1. hexagonal TaLiO2 (space group P63/mmc, No. 194): HSE theoretical bandgap 2.71 eV